{"compound": "β-Si3N4(0001) with 6.0 NH2 and 6.0 NH per nm²", "system": "N atom (in C2H7NSi; bonded to 2 C and Si) of the adsorbed product of the step N-H* + N-SiH(NMe2)2* → (N)2SiH(NMe2)* + HNMe2 (earlier: SiH(NMe2)3 binds at N-H and loses NMe2 as HNMe2), coverage 0.67 per nm²", "method": "r²SCAN on r²SCAN+rVV10 geometries", "remark": "the product may have lower forms", "Bader charge on N in the ground state [e]": -1.56, "atoms-in-molecules (AIM) charge on N with the core vacancy present and its charge counted [e]": -1.34, "extra electrons in the adsorbate's Bader volumes with the core hole relative to the ground state (overestimate of charge transfer)": 0.18}
{"compound": "α-cristobalite SiO2(101) with 4.9 single silanols per nm²", "system": "N atom (in Cl3H3MoN2; bonded to H, N and Mo) of the adsorbed product of the step O-MoCl4* + N2H4 → O-MoCl3(NHNH2)* + HCl (earlier: MoCl5 binds at O-H and loses Cl as HCl), coverage 0.61 per nm²", "method": "r²SCAN on r²SCAN+rVV10 geometries", "remark": "the product may have lower forms", "Bader charge on N in the ground state [e]": -0.66, "atoms-in-molecules (AIM) charge on N with the core vacancy present and its charge counted [e]": -0.87, "spin magnetic moment localised on the nitrogen site in the ground state (GS) [μB]": -0.19, "local spin magnetic moment on N in the core-hole state [μB]": -0.04, "extra electrons in the adsorbate's Bader volumes with the core hole relative to the ground state (overestimate of charge transfer)": 0.19}